hexagonal Y-Zn-Al compound YZn2Al (space group P6_3/mmc, #194), lattice parameters set to YPd2Al values by DFT (PBEsol) => DOS near E_F (about ±0.2 eV) 0.221 states/eV per atom, G_H 47.83 GPa, isotropic Young's modulus in the Voigt–Reuss–Hill (VRH) scheme 120.1 GPa, elastic stiffness coefficient c11 151.6 GPa, elastic stiffness coefficient c12 65.16 GPa, elastic stiffness coefficient c13 52.80 GPa
monoclinic lutetium scandium hafnium nitride (Lu3ScHfN4) (space group Cm, #8), sheared by +3% between the [010] and [100] axes by WC => DOS near E_F (about ±0.2 eV) 0.300 states/eV per atom
TiAg2Al (space group Fm-3m) by DFT (r2SCAN) => DOS near E_F (about ±0.2 eV) 0.506 states/eV per atom, average v_F 4.347 10⁵ m/s, G_H 31.04 GPa, isotropic Young's modulus in the Voigt–Reuss–Hill (VRH) scheme 86.08 GPa, elastic stiffness coefficient c11 133.6 GPa, elastic stiffness coefficient c12 123.2 GPa
tetragonal chromium nickel antimonide (CrNi6Sb) (space group P4/mmm, #123), [110] axis strained uniaxially by -1.6% by DFT (r2SCAN) => DOS near E_F (about ±0.2 eV) 0.872 states/eV per atom, electron spin polarization in an energy window around E_F 36.80 %, maximum site-projected spin moment 2.570 μ_B
tetragonal PbSiP2 (space group I-42d, #122), lattice parameters set to CdSiP2 values by DFT (r2SCAN) => DOS near E_F (about ±0.2 eV) 0.229 states/eV per atom
SrAuO2 (space group Cmmm) by GAM => DOS near E_F (about ±0.2 eV) 0.141 states/eV per atom
cubic Mo-Fe-Au compound MoFe4Au (space group F-43m, #216), under biaxial strain of +2% in the (001) plane, other dimensions fixed by DFT (PBEsol) (remark: doubtful) => DOS near E_F (about ±0.2 eV) 0.773 states/eV per atom, electron spin polarization in an energy window around E_F -3.53 %, maximum site-projected spin moment 1.863 μ_B, E_strained − E_unstrained 13.99 meV/atom, mean biaxial stress (tension positive) 9.120 GPa
tetragonal uranium ruthenium antimonide (URuSb2) (space group P4/nmm, #129) by BEEF-vdW => DOS near E_F (about ±0.2 eV) 1.273 states/eV per atom, electron spin polarization in an energy window around E_F 55.15 %, maximum site-projected spin moment 2.086 μ_B
PdAg6 (space group R-3m), at 10 GPa by DFT (PBEsol) => DOS near E_F (about ±0.2 eV) 0.263 states/eV per atom
orthorhombic strontium silicide (Sr2Si3) (space group Cmcm, #63) by r2SCAN-L => DOS near E_F (about ±0.2 eV) 0.490 states/eV per atom
Co6PtPd (space group P4/mmm) by PBEsol+SOC => DOS near E_F (about ±0.2 eV) 1.155 states/eV per atom, maximum site-projected spin moment 1.766 μ_B, maximum on-site orbital magnetic moment (absolute value) 0.081 μ_B
tetragonal Ni-Al-Sn compound Ni3AlSn2 (space group P4/mmm, #123), 2.5 GPa by DFT (LDA) => DOS near E_F (about ±0.2 eV) 0.346 states/eV per atom
trigonal lanthanum bismuth selenide (La3BiSe2) (space group P-3m1, #164) by vdW-DF2 => DOS near E_F (about ±0.2 eV) 0.679 states/eV per atom
monoclinic VHf2S2Se4 (space group Cm, #8), lattice parameters set to Hf2TaS2Se4 values by r2SCAN+D3(BJ) => DOS near E_F (about ±0.2 eV) 0.361 states/eV per atom, electron spin polarization in an energy window around E_F 67.79 %, maximum site-projected spin moment 1.359 μ_B
C49 HfGe2, [001] axis strained uniaxially by +2% by DFT (LDA) => DOS near E_F (about ±0.2 eV) 0.293 states/eV per atom
orthorhombic hafnium tin oxide (Hf2SnO) (space group Fdd2, #43), 4 GPa by DFT (PBEsol) => DOS near E_F (about ±0.2 eV) 0.272 states/eV per atom
TaTi2S2Se4 (space group Cm), -1% biaxial strain in the (001) plane by r2SCAN+D3(BJ) => DOS near E_F (about ±0.2 eV) 0.404 states/eV per atom, E_strained − E_unstrained 2.253 meV/atom, mean biaxial stress (tension positive) -1.691 GPa
tetragonal Ti-In-Al compound Ti2InAl (space group P4/mmm, #123), +1.6% isotropic strain within the (100) plane by AM05 => DOS near E_F (about ±0.2 eV) 0.855 states/eV per atom, average v_F 3.058 10⁵ m/s, E_strained − E_unstrained 5.993 meV/atom, mean biaxial stress (tension positive) 3.460 GPa
tetragonal Fe-Pt-Pd-Ni compound Fe2PtPdNi4 (space group P4/mmm, #123) by DFT (r2SCAN) => DOS near E_F (about ±0.2 eV) 0.565 states/eV per atom, electron spin polarization in an energy window around E_F -54.22 %, maximum site-projected spin moment 3.382 μ_B, local orbital moment on the most magnetic species 0.067 μ_B
trigonal TiMoSiC3 (space group P3m1, #156) by MS-PBEl => DOS near E_F (about ±0.2 eV) 0.415 states/eV per atom
monoclinic Ir-Pt compound IrPt5 (space group C2/m, #12), 8 GPa by DFT (LDA) => DOS near E_F (about ±0.2 eV) 1.543 states/eV per atom
Ag2NiCu2Al5 (space group Cm) by DFT (r2SCAN) => DOS near E_F (about ±0.2 eV) 0.221 states/eV per atom
Hf2NbWC4 (space group C2/m) by LDA (VWN) => DOS near E_F (about ±0.2 eV) 0.325 states/eV per atom
FeCoSi (space group P3m1), +2% biaxial strain in the (11-20) plane, other dimensions held by MGGAC => DOS near E_F (about ±0.2 eV) 0.319 states/eV per atom, electron spin polarization in an energy window around E_F 42.12 %, maximum site-projected spin moment 2.945 μ_B
monoclinic Ba-Sn-In compound Ba2SnIn (space group Cm, #8) by DFT (PBEsol) (remark: doubtful: it relaxed to a cell whose proportions differ from the given one's by over 8%) => DOS near E_F (about ±0.2 eV) 0.766 states/eV per atom, average v_F 3.285 10⁵ m/s
hexagonal VSi2, +0.5% isotropic strain within the (11-20) plane by MS-B86bl => DOS near E_F (about ±0.2 eV) 0.567 states/eV per atom, E_strained − E_unstrained 1.008 meV/atom, mean biaxial stress (tension positive) 2.353 GPa
hexagonal zirconium ruthenium silicide (ZrRuSi) (space group P-62m, #189), [11-20] axis strained uniaxially by +4.5% by hybrid DFT (HSE06) => DOS near E_F (about ±0.2 eV) 0.307 states/eV per atom
hexagonal Hf-Pd-In compound Hf3Pd2In3 (space group P-62m, #189) by rev-vdW-DF2 => DOS near E_F (about ±0.2 eV) 0.684 states/eV per atom
La2Sb (space group I4/mmm) by DFT (PBEsol) => DOS near E_F (about ±0.2 eV) 1.379 states/eV per atom
monoclinic Ni-Al compound NiAl2 (space group C2/m, #12), +1.5% isotropic strain within the (100) plane by DFT (LDA) => DOS near E_F (about ±0.2 eV) 0.400 states/eV per atom, E_strained − E_unstrained 4.196 meV/atom, mean biaxial stress (tension positive) 3.380 GPa
rhombohedral In5As4Sb (space group R-3m, #166) by DFT (PBEsol) => DOS near E_F (about ±0.2 eV) 0.546 states/eV per atom
Mo2Co3 (space group R-3m), on the lattice of Fe2Co3 by DFT (PBEsol) => DOS near E_F (about ±0.2 eV) 1.446 states/eV per atom, electron spin polarization in an energy window around E_F -17.54 %, maximum site-projected spin moment 1.017 μ_B